{"formula": "Rh", "sg": "No. 225", "case": "Al_Rh-H_i pair, 108-site cell, d_pair = 3.30 Å, 3 host neighbors in common, CN(H–Rh) = 6", "xc": "r2SCAN", "remark": "not checked against measurements", "binding energy Eb (positive values indicate an attractive interaction) [eV]": 0.051}
{"formula": "GaN", "case": "Li_Ga-Fe_Ga complex, +1 charge state, spin-3, near-Cs symmetry", "xc": "r2SCAN on HSE06 geometries", "remark": "may be spin-contaminated", "combined contribution of all iron atoms to the net spin magnetisation [electrons]": 3.49, "combined contribution of all gallium atoms to the net spin magnetisation [electrons]": 0.09, "combined contribution of all lithium atoms to the net spin magnetisation [electrons]": 0.06, "combined contribution of all nitrogen atoms to the net spin magnetisation [electrons]": 2.36}
{"formula": "intermediate species in In–O bond rupture via HCl attack on In(OH)₂(H₂O)-OIn(OH)₂(H₂O) (a molecular model of In₂O₃) in aqueous medium", "case": "3 further explicit waters, etchant at 1 mol/L, its parts already together, a path on which the metal first binds the new group; at this point: with the bond whole and a new group other than water on the metal", "xc": "ωB97M-V/SMD//B3LYP-D4", "In-O WBO (bond to leaving group)": 0.32}
{"formula": "Fe", "sg": "No. 229", "case": "decohesion at a (100) layer of arsenic atoms substituting for iron, 3.22 As atoms/nm² (1 per 4 primitive surface cells), charge-neutral supercell, cleaved between atomic layers 1.39 Å apart", "xc": "PBEsol", "normal traction Tn at rigid opening δ = 0.25 Å [GPa]": 25.3, "normal traction Tn at rigid opening δ = 0.45 Å [GPa]": 33.6, "normal traction Tn at rigid opening δ = 0.59 Å [GPa]": 35.2, "normal traction Tn at rigid opening δ = 0.65 Å [GPa]": 34.9, "normal traction Tn at rigid opening δ = 0.9 Å [GPa]": 30.6, "normal traction Tn at rigid opening δ = 1.4 Å [GPa]": 17.7}
{"formula": "gaseous TiOF2", "case": "name: difluorooxotitanium", "xc": "binary-encounter-Bethe (BEB) theory on G0W0 levels//ωB97X-D3(BJ)", "remark": "not checked against measurements", "electron-impact total ionization cross section (TICS) at 15 eV [Å²]": 0.259, "electron-impact total ionization cross section (TICS) at 20 eV [Å²]": 1.59, "electron-impact total ionization cross section (TICS) at 30 eV [Å²]": 3.71, "electron-impact total ionization cross section (TICS) at 50 eV [Å²]": 5.88, "electron-impact total ionization cross section (TICS) at 70 eV [Å²]": 6.82, "electron-impact total ionization cross section (TICS) at 100 eV [Å²]": 7.23}
{"formula": "Ni₅Al₃", "sg": "No. 65", "case": "O at a vacancy of Ni near Ni on Al's site, replacing one 2b Al atom, with the a axis shorter than b", "xc": "r2SCAN", "remark": "not checked against measurements; probably only metastable against splitting into two defects; it's magnetic in only some functionals", "formation energy relative to that of off-center O on Al's site, at the 2b Al site [eV]": -0.55}
{"formula": "the gas-phase protolysis AlH(CH3)2 + (CH3)2NNH2 → Al(CH3N(CH3)NH)(CH3)2 + H2", "xc": "ωB97X-D3(BJ)", "S(products) − S(reactants) at 298 K and 1 bar [J/(mol K)]": -58.5, "reaction zero-point energy change ΔE_ZPE [kJ mol⁻¹]": -16.3}
{"formula": "bare Au(111)", "case": "Si atom (in ClH2Si; bonded to 2 H and Cl, and to Au of the surface) of the adsorbed product of the step SiH2Cl2 → SiH2Cl* + Cl*, coverage 0.86 per nm²", "xc": "PBEsol ΔSCF on r2SCAN+rVV10 geometries", "remark": "its lab check passed, but had no case like this; the real surface's full reconstruction is left out; the product may have lower forms", "Si 2p3/2 core-level binding energy relative to EF (calibrated against one experimental peak) [eV]": 100.05}
{"formula": "amorphous Ga2O3", "case": "O atom (bonded to 3 Ga; 3.20 Å from the defect) at an O vacancy holding two H (charge +2; as one H on metal and a hydroxyl; the missing O was bonded to 3 Ga; nearest metals Ga at 1.8 Å, Ga at 1.9 Å, Ga at 2.3 Å, Ga at 3.0 Å and Ga at 3.7 Å)", "xc": "LAK on r2SCAN geometries", "remark": "such values missed their lab check; a learned potential made the glass", "C_Q(¹⁷O) [MHz]": 4.35}
{"formula": "interstitial Ir in amorphous Zn₂SiO₄", "case": "ground-state site in each structural model, averaged over models", "xc": "PBEsol on r2SCAN geometries", "remark": "not checked against measurements; a learned potential made the glass", "(2+/3+) thermodynamic transition level above the valence band edge [eV]": 0.66, "(+/2+) thermodynamic transition level above the valence band edge [eV]": 1.07, "(−/+) thermodynamic transition level above the valence band edge [eV]": 2.23}
{"formula": "hydroxylated monoclinic ZrO₂(1̄11) slab carrying 4.5 bridging OH groups per square nanometer", "case": "band of the bend of OH bonded to Hf and Zr (mixed with the bend of OH bonded to Hf and two Zr; the highest in wavenumber of 3 such; one mode per cell) at the reacting site after the step O-HfCl3* + H2O → O-HfCl2(OH)* + HCl (earlier: HfCl4 binds at O-H and loses Cl as HCl), lateral cell size 1.3 nm²", "xc": "r2SCAN+rVV10", "remark": "such values missed their lab check in r2SCAN+rVV10; the product may have lower forms", "harmonic vibrational frequency [1/cm]": 871, "ω_harm (D in place of H) [1/cm]": 643}
{"formula": "GaAs", "case": "Vac_As-Sn_Ga complex, M_tot = 0 μ_B at q = +2, M_tot = 1 μ_B at q = +1", "xc": "HISS + one-dimensional multiphonon theory with HSE06 coupling", "remark": "one charge is never the lowest (negative U); the carrier changes its orbital on the way; such values missed their lab check badly, and real capture can be far faster", "direct non-radiative multiphonon capture cross-section for holes at 300 K, defect initially in charge state +1 [cm²]": 3.2e-22}